First-principles data

tantalum at the Σ27 (115)[1-10] symmetric tilt grain boundary in fcc Cu, replacing Cu, 3.01 solute atoms per nm² / r²SCAN + Landauer transport (remark: this method missed its lab check on pure metals' clean boundaries; may depend on the cell's size; may not be converged) / specific resistance added to the clean boundary's 0.334 fΩ m² / specific resistance 0.455 fΩ m² / mean electron reflection probability 33.9 % / Landauer conductance per area 0.7459 ×10¹⁵ S/m²
wurtzite ZnO(10-10) face after fluorination to 11.9 F atoms per nm², F atom (bonded to C; one of 6 alike) of intact adsorbed hexafluoroacetylacetone (enol), adsorbate coverage of 0.75 per nm² / PBEsol ΔSCF on r²SCAN+rVV10 geometries (remark: not checked against measurements; the surface is metastable, as it has a lower form; at best metastable, as a reacted form is lower; a bond of the surface opens) / core-level F 1s binding-energy shift (relative to F bonded to C in gaseous Hhfac, a mean over 6 such atoms) -0.06 eV
gas-phase ligand exchange AlH(CH3)2 + Si(CH3)3(N(CH3)2) → Al(N(CH3)2)(CH3)2 + SiH(CH3)3 / ωB97X-D3(BJ) / reaction entropy at 298 K and 1 bar -17.3 J/(mol K) / zero-point contribution to the reaction enthalpy 5.7 kJ/mol
trimethylsilyl-passivated SiO2 (101) surface (α-cristobalite model) with 2.4 ≡Si-O-SiMe3 and 2.4 OH per nm², etch step (*O)Si(CH3)3 + HF(g) + MeOH(g) → (*O)SiF(CH3)2 + CH3OH(g) + CH4(g) (HF replacing CH3, with MeOH as the proton's relay), cell area 1.63 nm² / transition-state theory on ωB97M-V//r²SCAN+rVV10 (remark: r2SCAN+rVV10 missed its lab check on barriers) / log10 of the rate constant of crossing the barrier in s⁻¹ (from the adsorbed state, 25 °C) -25.8 / log10 of the rate constant of crossing the barrier in s⁻¹ (from the adsorbed state, 250 °C) -9.6 / log10 of the rate constant of crossing the barrier in s⁻¹ (from the adsorbed state, 600 °C) -0.9
cubic AlAs in F-43m, manganese on the aluminum sublattice at the Al-core 30° Shockley partial dislocation, Burgers vector 1/6⟨112⟩, line along ⟨110⟩, glide plane (111), core structure: glide set, with its core atoms paired along the line, one defect per 16.1 Å of line / HSE06 on r²SCAN geometries (remark: the same calculation in r2SCAN missed its lab check in Si; includes the potential of a charged line, which depends on the cell) / binding energy to the dislocation (positive if they attract, Fermi level 0.86 eV above the valence band) 0.99 eV / binding energy to the dislocation (positive if they attract, Fermi level 1.83 eV above the valence band) 0.07 eV
Ru in P63/mmc, B-O pair (interstitial B and interstitial O), 96-site supercell, 2.44 Å apart, sharing 2 host neighbours, B beside 6 Ru, O beside 4 Ru / RPBE on rescaled r²SCAN geometries (remark: not checked against measurements; may not be converged with the cell's size) / binding energy (positive if they attract) -0.235 eV
Mo(N(CH3)2)4* → Mo(CH3NCH2)(N(CH3)2)3* + H* on Mo(110) with 5.7 CH3 nm⁻² preadsorbed, A = 1.75 nm² / rev-vdW-DF2 / C-H distance in the transition state (breaking bond) 1.51 Å / magnitude of the transition state's imaginary frequency (rigid slab) 982 cm-1 / net Bader charge on the adsorbate in the transition state -0.95 e / zero-point correction to the forward barrier -0.12 eV
amorphous In-Zn oxide (In:Zn = 1:3), In atom (bonded to 4 O and 1 H; to 5 O without the defect; 1.83 Å from the defect) at an O vacancy holding one H (charge +1; as H on metal; the missing O was bonded to 1 In and 3 Zn; nearest metals In at 1.8 Å, Zn at 2.1 Å, Zn at 2.2 Å, Zn at 2.2 Å and In at 3.3 Å) / HSE06 on r²SCAN geometries (remark: such values missed their lab check, which had only other elements; a learned potential made the glass) / quadrupole coupling C_Q of ¹¹⁵In 185 MHz